First-principles data

compound & symmetry & functional & remark & D$_{calc}$ [g/cc] & expt. \\
\hline
YbS$_{2}$ & P$\bar{1}$ & r²SCAN & - & 6.19 & - \\
Pd$_{3}$PtAg$_{4}$ & Immm & r²SCAN & - & 12.2 & - \\
Cs(O$_{2}$)$_{4}$ & C2/m & r²SCAN & - & 2.87 & - \\
AgCu$_{2}$SnF$_{8}$ & C2/m & r²SCAN & - & 4.97 & - \\
NH$_{4}$AgMoS$_{4}$ & I$\bar{4}$ & r²SCAN+rVV10 & - & 3.23 & - \\
Sc$_{4}$C$_{5}$ & Pbam & r²SCAN & - & 3.45 & - \\
UCrC2 & Pnma & r²SCAN & - & 11.1 & - \\
Bi$_{4}$O$_{4}$Se$_{3}$ & Amm2 & r²SCAN & - & 8.65 & - \\
Ba$_{2}$TeSe$_{2}$ & I4/mmm & r²SCAN+rVV10 & elastically unstable & 5.46 & - \\
MgInGa$_{2}$ & Pmmn & r²SCAN & - & 5.66 & - \\
Au$_{2}$ZnSn & Pmmn & r²SCAN & elastically unstable & 11.9 & - \\
YAgIn$_{6}$ & Cmmm & r²SCAN & elastically unstable & 7.47 & - \\
BaYbSi$_{4}$N$_{7}$ & P6$_{3}$mc & r²SCAN & - & 5.61 & - \\
C20H20AgF6N4P & I-4 & r²SCAN+rVV10 & - & 1.80 & - \\
Ag2Au3Zn2 & Immm & r²SCAN & - & 13.3 & - \\
CoPd$_{3}$ & P4/mmm & r²SCAN & - & 11.2 & - \\
La$_{3}$BiS$_{6}$ & Cmc2$_{1}$ & r²SCAN+rVV10 & - & 4.98 & - \\
Pd$_{2}$PbBi & Cm & r²SCAN & - & 12.3 & - \\
La$_{2}$IrPd$_{3}$Sn$_{4}$ & P$\bar{4}$m2 & r²SCAN & - & 9.32 & - \\
C$_{12}$H$_{16}$AgClN$_{4}$O$_{6}$ & P$\bar{4}$2$_{1}$c & r²SCAN+rVV10 & - & 1.79 & - \\
Ag$_{4}$Zn$_{2}$Ga$_{5}$ & C2/m & r²SCAN & - & 8.25 & - \\
CaNi$_{3}$CoO$_{8}$ & R$\bar{3}$m & r²SCAN+U & - & 4.49 & - \\
MgScVO$_{4}$ & C2/m & r²SCAN+U & - & 3.86 & - \\
AlW$_{3}$O$_{8}$ & P$\bar{1}$ & r²SCAN+U & - & 9.15 & - \\
Ti$_{3}$Ge & Pmmn & r²SCAN & - & 5.61 & - \\
beta-NH$_{4}$CH$_{2}$O$_{2}$N & - & r²SCAN+rVV10 & elastically unstable & 1.54 & - \\
Ba3MgZn8 & P3m1 & r²SCAN & elastically unstable & 5.64 & - \\
BaBiSe$_{3}$ & P2$_{1}$2$_{1}$2$_{1}$ & r²SCAN+rVV10 & - & 6.40 & - \\
thallium metavanadate (TlVO$_{3}$) & Pbcm & r²SCAN & elastically unstable & 6.05 & density = 6.09 g/cm³ (290 K) \\
Pb2MnWO6 (lead manganese tungstate) & Fm-3m & r²SCAN+U & - & 9.36 & - \\
WMo$_{2}$Te$_{2}$Se$_{4}$ & P3m1 & r²SCAN+rVV10 & - & 7.63 & - \\
LaSiBO5 & P3121 & r²SCAN & - & 4.67 & - \\